{"compound": "Ag3TaSSe3", "space_group": "R3m", "system": "neutral S vacancy, 32-atom cell", "method": "DFT (r2SCAN)", "mean outward shift of the defect site's first shell of neighbours [Å]": -0.587, "largest shift of a host atom [Å]": 0.854}
{"compound": "monoclinic MgZn2S2Se", "space_group": "Cm", "system": "neutral S-on-Se antisite defect, supercell of 36 atoms", "method": "DFT (r2SCAN)", "mean outward shift of the defect site's first shell of neighbours [Å]": -0.088, "largest shift of a host atom [Å]": 0.099}
{"compound": "Ga2AlAs3", "space_group": "Cc", "system": "neutral As vacancy (site 2 of 3), 48-atom cell", "method": "DFT (r2SCAN)", "mean outward shift of the defect site's first shell of neighbours [Å]": -0.190, "largest shift of a host atom [Å]": 0.562}
{"compound": "cubic Fr2RbGaF6", "space_group": "Fm-3m", "system": "neutral Rb-on-Fr antisite defect, supercell of 30 atoms", "method": "DFT (r2SCAN)", "mean outward shift of the defect site's first shell of neighbours [Å]": -0.034, "largest shift of a host atom [Å]": 0.055}
{"compound": "orthorhombic Ti6CuAl5", "space_group": "Cmmm", "system": "neutral Ti-on-Al antisite defect (site 2 of 3), supercell of 36 atoms", "method": "DFT (r2SCAN)", "mean outward shift of the defect site's first shell of neighbours [Å]": 0.005, "largest shift of a host atom [Å]": 0.070}
{"compound": "rhombohedral Ag2CuAl2", "space_group": "R3m", "system": "neutral Cu vacancy, supercell of 35 atoms", "method": "DFT (r2SCAN)", "mean outward shift of the defect site's first shell of neighbours [Å]": 0.011, "largest shift of a host atom [Å]": 0.111}
{"compound": "CaAu7", "space_group": "Fm-3m", "system": "neutral Au vacancy (next to 10 Au and 2 Ca), 32-atom cell", "method": "DFT (r2SCAN)", "mean outward shift of the defect site's first shell of neighbours [Å]": -0.074, "largest shift of a host atom [Å]": 0.405}
{"compound": "trigonal Pt4S6SeTe", "space_group": "P3m1", "system": "neutral Pt vacancy (site 2 of 4), supercell of 36 atoms", "method": "r2SCAN+D3(BJ)", "mean outward shift of the defect site's first shell of neighbours [Å]": 0.127, "largest shift of a host atom [Å]": 0.499}